amorphous WO3 with 4.1 OH per nm² (a model of tungsten's native oxide) versus amorphous SiO2 with 4.1 OH per nm², initial uptake of (cyclopentadienyl)tris(dimethylamido)hafnium with no inhibitor, precursor at 10 Pa | transition-state theory on HSE06-D3(BJ)//r2SCAN+rVV10 (no better than guessing on published processes) (remark: r2SCAN+rVV10 missed its lab check on sticking probabilities; first steps on ideal surfaces, not a film's selectivity; one patch of a glass that a learned potential made; the slab has a lower form; this approach missed its lab check on selectivity; uptake on oxidised W may be too high) | log10 of the uptake rate on oxidised W over that on SiO₂ at 150 °C: 0.0 | log10 of the uptake rate on oxidised W over that on SiO₂ at 250 °C: 0.0 | log10 of the uptake rate on oxidised W over that on SiO₂ at 350 °C: 0.0